Computed values

low-density amorphous InGaZnO$_4$ (5.24 g/cm³), Ga atom (bonded to 4 O; 3.61 Å from the defect) at an O vacancy (charge 0; the missing O was bonded to 1 Ga and 2 Zn; nearest metals Zn at 1.4 Å, Zn at 1.6 Å, Ga at 1.6 Å, Zn at 3.5 Å and Ga at 3.6 Å) by LAK on r2SCAN geometries (remark: such values missed their lab check; a learned potential made the glass; the sign means little, as η is near 1) → quadrupole coupling C_Q of ⁷¹Ga 19.7 MHz
Ga-Zn-O in the amorphous phase (Ga:Zn at. ratio 1:2), Ga atom (bonded to 4 O; 3.65 Å from the defect) at an O vacancy (charge +2; the missing O was bonded to 1 Ga and 2 Zn; nearest metals Zn at 2.1 Å, Ga at 2.5 Å, Zn at 2.5 Å, Ga at 2.6 Å and Ga at 3.7 Å) by r²SCAN (remark: such values missed their lab check; a learned potential made the glass) → quadrupole coupling C_Q of ⁷¹Ga 13.7 MHz, field-gradient asymmetry η 0.85
amorphous In-Ga-Zn-O (In:Ga:Zn = 1:2:1), Ga atom (bonded to 4 O; 3.24 Å from the defect) at an O vacancy (charge +2; the missing O was bonded to 2 Ga and 1 Zn; nearest metals Zn at 2.2 Å, Ga at 2.3 Å, Ga at 2.3 Å, Ga at 3.0 Å and Ga at 3.2 Å) by HSE06 on r2SCAN geometries (remark: such values missed their lab check; a learned potential made the glass) → quadrupole coupling C_Q of ⁷¹Ga 9.3 MHz
amorphous In-Ga-Zn-O (In:Ga:Zn = 1:1:2), Ga atom (bonded to 4 O; 2.30 Å from the defect) at an O vacancy holding two H (charge +2; as one H on metal and a hydroxyl; the missing O was bonded to 2 In and 2 Zn; nearest metals Zn at 1.8 Å, In at 2.1 Å, In at 2.4 Å, Zn at 3.0 Å and Ga at 3.4 Å) by r²SCAN (remark: such values missed their lab check; a learned potential made the glass) → quadrupole coupling C_Q of ⁷¹Ga 10.4 MHz, field-gradient asymmetry η 0.36
Ga$_2$O$_3$ with an amorphous structure, Ga atom (bonded to 4 O; 3.28 Å from the defect) at an O vacancy holding one H (charge -1; as H on metal; the missing O was bonded to 3 Ga; nearest metals Ga at 1.1 Å, Ga at 1.6 Å, Ga at 2.5 Å, Ga at 3.1 Å and Ga at 3.4 Å) by r²SCAN (remark: such values missed their lab check; a learned potential made the glass; metals trap two of the electrons, and in HSE06 such forms are almost never as stable as charge +1) → quadrupole coupling C_Q of ⁷¹Ga 23.2 MHz, field-gradient asymmetry η 0.20
In-Ga-O in the amorphous phase (In:Ga at. ratio 1:1), Ga atom (bonded to 4 O at 1.82 to 1.84 Å), quenched sample no. 4, free of defects by r²SCAN (remark: such values missed their lab check; a learned potential made the glass; the sign means little, as η is near 1) → quadrupole coupling C_Q of ⁷¹Ga 5.3 MHz, field-gradient asymmetry η 1
amorphous In-Ga-Zn oxide (In:Ga:Zn = 1:4:1), Ga atom (bonded to 5 O; to 6 O without the defect; 3.89 Å from the defect) at interstitial H (charge -1; as a hydroxyl; nearest metals Ga at 2.4 Å, Ga at 2.4 Å, Ga at 2.5 Å, In at 2.7 Å and In at 2.9 Å) by LAK on r2SCAN geometries (remark: such values missed their lab check; a learned potential made the glass; metals trap two of the electrons, and in HSE06 such forms are almost never as stable as charge +1; includes a lasting rearrangement of the glass) → quadrupole coupling C_Q of ⁷¹Ga -23.4 MHz
In-Ga-O in the amorphous phase (In:Ga at. ratio 1:2), Ga atom (bonded to 4 O; 3.41 Å from the defect) at an O vacancy holding one H (charge -1; as H on metal; the missing O was bonded to 2 In and 2 Ga; nearest metals Ga at 1.9 Å, Ga at 2.4 Å, In at 2.5 Å, In at 2.6 Å and In at 2.7 Å) by r²SCAN (remark: such values missed their lab check; a learned potential made the glass; metals trap two of the electrons, and in HSE06 such forms are almost never as stable as charge +1) → quadrupole coupling C_Q of ⁷¹Ga -11.4 MHz, field-gradient asymmetry η 0.47